Computed values

At the r2SCAN level, a C dangling bond (backed by three Si) with added F near the interface of SiO2 on the polar faces of 4H-SiC (0.9 Å into the 4H-SiC from interface 2, the C face, (000-1), of 4H-SiC against SiO2) (remark: one site in one model; shallow levels aren't counted; a lower structure may be missing) shows an energetically favored charge state across the whole 4H-SiC bandgap of 0.00 e.